First-principles data

AlTaO4 in Pbcn, Al vacancy; the study of a defect (r2SCAN, against HSE06's band edges); mid-gap defect formation energy in the most favourable chemical-potential limit 1.94 eV; defect formation energy at mid-gap on the lowest-energy site under the most favorable growth conditions 1.94 eV